crystal & symmetry & case & experiment & theory & remark & calculated electronic band gap [eV] \\
\hline
Zn3CdHgSeTe4 & Pm & -3% uniaxial strain along [010] & - & HSEsol & - & 0.55 \\
C6H8Al2O4 & P-1 & +2% uniaxial deformation along [001], cell otherwise fixed & - & GW (G0W0@HSE06) & - & 5.24 \\
Al6TaW & C2/m & - & - & WC & - & 0.00 \\
B2V3 & P4/mbm & biaxially strained by +1.6% in the (001) plane & unstrained B2V3 (P4/mbm): band gap = 0 eV (metallic, no gap) & PBEsol & - & 0.00 \\
CsIF6 & R-3m & - & - & SCAN0 & - & 6.24 \\
Se8SnTl4 & R3m & -1.5% uniaxial deformation along [0001] & - & SCAN+rVV10 & - & 0.00 \\
CdZnGeSe4 & I-4 & -4.5% biaxial strain in the (001) plane, other dimensions held & - & HSE06 & - & 1.98 \\
FeNiAg2 & P4mm & on the lattice of FeNiCu2 & - & PBEsol+DMFT & - & 0.00 \\
Sr2ScAgO6 & Fm-3m & - & - & r2SCAN & doubtful & 0.76 \\
Au2CuSn & P4/mmm & - & - & HSE06 & - & 0.00 \\
IrCo4Al5 & P4/mmm & - & - & r2SCAN & - & 0.00 \\
moly disulfide (MoS2) & C2/m & - & - & HSE06 & - & 0.00 \\
C9H9ClO3 & P21 & at a pressure of 1.5 GPa & - & HSE06+D3(BJ) & - & 4.18 \\
BaCaHN & P63mc & - & - & TM & - & 1.71 \\
BaO3Sn2 & C2/c & at a pressure of 0.5 GPa & - & HSE06 & - & 1.72 \\
AgCd2Cu3Se4Si2Te4 & C2 & - & - & r2SCAN+D4 & - & 0.52 \\